Simulation summary

- HgSnGeO in R3m, No. 160: RPBE average DOS within approximately ±0.2 eV of the Fermi level 0.155 states/eV per atom, mean Fermi velocity ⟨vF⟩ 4.284 10⁵ m/s
- La2Co3Cu3 in Pmmm, No. 47, biaxially strained by +2.4% in the (001) plane: RPBE (remark: doubtful) average DOS within approximately ±0.2 eV of the Fermi level 0.695 states/eV per atom